Computed values

- RbAuSe (No. 51): r²SCAN calculated energy gap 1.62 eV
- Rb2NiCl6 (No. 225): DD-r2SCANH with spin-orbit coupling calculated energy gap 2.40 eV
- NaLiUF8 (No. 82): r2SCAN+U volumetric mass density 4.81 g/cm^3, E_hull (compound itself excluded from the hull) -6 meV/atom
- CsCrF4 (No. 189): r2SCAN+U, by a search for non-collinear orders net moment μ_net with unconstrained spin directions 0.00 μB per formula unit
- K2O3(ClO4) (No. 31), species: O2, start: crystal: r²SCAN (remark: the crystal is unstable) decomposition energy per O2 released -0.17 eV per molecule
- Pa2Rh2Sn (P4/mbm): r²SCAN heat of formation -0.85 eV per atom
- chalcopyrite MgSiP2: r2SCAN+rVV10 volumetric mass density 2.29 g/cm^3, E_hull (compound itself excluded from the hull) -78 meV/atom, energy of cohesion 3.95 eV per atom; vs observed: density 2.296 g/cm³ (chalcopyrite, X-ray)
- NaGdTiO4 (Pnma): r2SCAN+U calculated E_g (direct) 4.74 eV
- Cs2MnSe2 (No. 72): PBE volumetric mass density 4.27 g/cm^3, E_hull (compound itself excluded from the hull) -38 meV/atom, energy of cohesion 3.09 eV per atom
- NaYCl4 (No. 13): r2SCAN+rVV10 calculated energy gap 5.13 eV
- TaMn2 (P63/mmc): r²SCAN modulus of elasticity in shear 115 GPa, modulus of elasticity 260 GPa
- VO(OH) (Pc): r2SCAN+U volumetric mass density 4.19 g/cm^3, E_hull (compound itself excluded from the hull) 13 meV/atom; vs observed: VO(OH) (montroseite, Pnma): density 4 g/cm³
- CoNbCl6 (No. 149): r2SCANh electronic band gap (r2SCANh hybrid meta-GGA) 1.17 eV, r²SCANh direct–fundamental gap difference 0.01 eV
- BaBeSiO4 (No. 8): r²SCAN modulus of elasticity in shear 33 GPa, modulus of elasticity 89 GPa
- Na6OTe2 (No. 225): r2SCAN+rVV10 calculated energy gap 1.22 eV
- GdCuAu (No. 62): r²SCAN volume per atom 19.9 Å³ per atom
- BaB2S4 (No. 9): HSE06 calculated E_g (direct) 3.77 eV
- Fe2CoSn3 (Cmmm): PBE heat of formation -0.01 eV per atom
- LiNi2FeO4 (P4/mmm): r²SCAN heat of formation -1.50 eV per atom
- La2CdMnO6 (P21/c): PBE maximum on-site magnetic moment 2.43 Bohr magnetons, μ_0M_s 0.00 T, magnetic energy difference ΔE = E_other − E_FM (lowest-energy other order) 0.0 meV per magnetic atom
- Eu2IrPtSn4 (No. 38): r²SCAN bulk elastic modulus 71 GPa
- BaAu2Ge2 (No. 139): r²SCAN magnetization M 0.00 μB/atom
- NaMnH3 (No. 221): r²SCAN volumetric mass density 2.73 g/cm^3, E_hull (compound itself excluded from the hull) 34 meV/atom, energy of cohesion 2.41 eV per atom, density of states at the Fermi level 0.24 per eV per atom
- LiReF8 (No. 126): r²SCAN volumetric mass density 4.75 g/cm^3, E_hull (compound itself excluded from the hull) 86 meV/atom, energy of cohesion 3.96 eV per atom
- Rb3PS4 (No. 62): HSEsol volume per atom 29.1 Å³ per atom
- NaHS (No. 129): PBE heat of formation -0.68 eV per atom; vs observed: NaHS (R-3m): formation enthalpy -0.81957 eV/atom (298 K)
- MgAl2H8 (P2): HSE06 calculated energy gap 3.43 eV
- spinel Co2SiO4: r2SCAN+U+rVV10 maximum on-site magnetic moment 2.62 Bohr magnetons, μ_0M_s 1.04 T, magnetic energy difference ΔE = E_other − E_FM (lowest-energy other order) 2 meV per magnetic atom; vs observed: Co2SiO4 (Pnma): ordered moment 3.87 μB (single crystal, for Co, 2.5 K, Co1 (4a) site, neutron diffraction)
- Rb2CrBr4 (No. 123): r2SCAN+U volumetric mass density 3.34 g/cm^3, E_hull (compound itself excluded from the hull) 17 meV/atom
- NaSbO2 (No. 82): PBE volumetric mass density 3.20 g/cm^3, E_hull (compound itself excluded from the hull) 95 meV/atom, energy of cohesion 3.90 eV per atom
- LiCuO2 (No. 227): r²SCAN volume per atom 8.5 Å³ per atom
- Li2HfN2 (P-3m1): r2SCAN+rVV10 calculated energy gap 2.25 eV